First-principles data

hybrid DFT (HSE06) predicts that V4Mo in R-3m (remark: doubtful: it includes the strain energy of another functional's geometry) has a ΔE_f of -0.06 eV per atom. SOGGA predicts that RbSc5Te8 in C2/m (remark: doubtful: it includes the strain energy of another functional's geometry) has a ΔE_f of -1.19 eV per atom.